compound, symmetry, functional, reflectivity for light of wavelength 450 nm [%], reflectivity for light of wavelength 550 nm [%], reflectivity for light of wavelength 633 nm [%], reflectivity for light of wavelength 650 nm [%]
La3Ag3Ga8, Immm, DFT (r2SCAN), 61, 60, 59, 59
YbIrIn5, P4/mmm, DFT (r2SCAN), 59, 56, 62, 62